First-principles data

Within PBEsol, the W-Ni compound WNi (#166) is found to have a formation energy per atom of 0.23 eV atom⁻¹.
Hf2CoIr3Si4 (C222) was studied in LDA (remark: doubtful: it includes the strain energy of another functional's geometry), where its formation energy per atom equals -0.86 eV atom⁻¹.
Sr3O2Se (#164) was studied in r2SCAN, where its formation energy per atom equals -2.65 eV atom⁻¹.
Zn2SeTe (#156) was studied in PBEsol, where its formation energy per atom equals -0.50 eV atom⁻¹.